First-principles data

* Co2GaGe(110) surface in #225, d_slab = 8.1 Å: SevenNet-0 (machine-learned potential) surface formation energy 0.90 J m⁻²
* TiVInC in P63mc, (11-20) surface, 7.6 Å film: N12 (remark: doubtful: it includes the strain energy of another functional's geometry) surface formation energy 2.36 J m⁻²
* HfNiGe2 in Pmn21, (100) surface, 3.9 Å film: r2SCAN+rVV10 (remark: doubtful: it includes the strain energy of another functional's geometry) surface formation energy 1.39 J m⁻²
* Nb6Ni7 in R-3m, (10-11) surface, 12.4 Å film: SevenNet-0 (machine-learned potential) surface formation energy 2.19 J m⁻²
* Ni3W(100) surface in #139, d_slab = 3.5 Å: HISS+SOC (remark: doubtful: it includes the strain energy of another functional's geometry) surface formation energy 2.89 J m⁻²
* Ag4NiSc5(110) surface in #123, d_slab = 9.3 Å: DFT (LDA) (remark: doubtful: it includes the strain energy of another functional's geometry) surface formation energy 1.47 J m⁻²
* V2MoAu in P4/mmm, (110) surface, 6.6 Å film: DFT (r2SCAN) surface formation energy 2.17 J m⁻²
* Ti2NbAl3 in P-3m1, (11-20) surface, 6.8 Å film: DFT-PBEsol surface formation energy 1.82 J m⁻²
* Co4Cr(110) surface in #87, d_slab = 7.7 Å: DFT (r2SCAN) (remark: doubtful) surface formation energy 3.02 J m⁻²
* La3RhIn3Sn2 in P-62m, (10-10) surface, 6.6 Å film: r2SCAN+SOC (remark: doubtful: it includes the strain energy of another functional's geometry) surface formation energy 0.82 J m⁻²
* CsS2Sm(11-20) surface in #166, d_slab = 6.2 Å: CHGNet 0.3.0 (machine-learned potential) surface formation energy 0.44 J m⁻²
* Cs2MoOCl5 in I4mm, (100) surface, 14.3 Å film: DFT (r2SCAN) surface formation energy 0.12 J m⁻²
* In3PtSc4(110) surface in #123, d_slab = 6.8 Å: MACE-MPA-0 (machine-learned potential) surface formation energy 0.99 J m⁻²
* In2Te(100) surface in #63, d_slab = 8.7 Å: HSE12s (remark: doubtful: it includes the strain energy of another functional's geometry) surface formation energy 0.28 J m⁻²
* Ca3Ga3GePd2(10-10) surface in #189, d_slab = 12.6 Å: hybrid DFT (HSE06) (remark: doubtful: it includes the strain energy of another functional's geometry) surface formation energy 0.92 J m⁻²
* Sc3Te4(110) surface in #12, d_slab = 3.9 Å: DFT-PBEsol surface formation energy 0.58 J m⁻²
* B20 CrGe in P213, (001) surface, 9.4 Å film: DFT (r2SCAN) (remark: doubtful: it includes the strain energy of another functional's geometry) surface formation energy 1.16 J m⁻²
* Co4NiPd2Pt3(110) surface in #123, d_slab = 5.6 Å: hybrid DFT (HSE06) (remark: doubtful: it includes the strain energy of another functional's geometry) surface formation energy 1.63 J m⁻²
* Au4Cu5Zn(100) surface in #12, d_slab = 13.4 Å: r2SCAN+SOC (remark: doubtful: it includes the strain energy of another functional's geometry) surface formation energy 1.32 J m⁻²
* Ti2PdCu2 in P4/nmm, (110) surface, 9.0 Å film: PET-MAD-S 1.6 (machine-learned potential) surface formation energy 1.87 J m⁻²
* La5RuSe4(100) surface in #87, d_slab = 9.5 Å: hybrid DFT (HSE06) (remark: doubtful: it includes the strain energy of another functional's geometry) surface formation energy 0.81 J m⁻²
* BLaNRh(001) surface in #129, d_slab = 22.4 Å: PET-OMAD-S (machine-learned potential) surface formation energy 0.63 J m⁻²
* HfNbTa(11-20) surface in #156, d_slab = 11.7 Å: PET-OMAD-S (machine-learned potential) surface formation energy 1.96 J m⁻²
* AsBa2OPZn2(010) surface in #8, d_slab = 8.1 Å: DFT (r2SCAN) surface formation energy 0.84 J m⁻²